First-principles data

With r²SCAN+rVV10, we obtain for a free-standing Hf0.5Zr0.5O2 slab (parent phase: polar orthorhombic Pca21, orientation: (011), cation layers: 16) (Ps along c, interleaved Hf and Zr atomic layers, nothing adsorbed) (remark: not checked against measurements; it may have no barrier to the lower form; only metastable) a mean bond length in cation layer 1 (counted from the polarization's positive face) of 2.077 Å, a mean bond length in cation layer 2 (counted from the polarization's positive face) of 2.144 Å, a mean bond length in cation layer 3 (counted from the polarization's positive face) of 2.111 Å, a mean bond length in cation layer 4 (counted from the polarization's positive face) of 2.125 Å, a mean bond length in cation layer 5 (counted from the polarization's positive face) of 2.124 Å and a mean bond length in cation layer 6 (counted from the polarization's positive face) of 2.125 Å.